compound, symmetry, case, theory, remark, relative energy vs. the Pmm2 ordering with 29% heteroatomic pairs [meV atom⁻¹]
In4NP2As, P-4m2, Pmm2 order with 57% unlike pairs, HISS, doubtful: it includes the strain energy of another functional's geometry, -4.717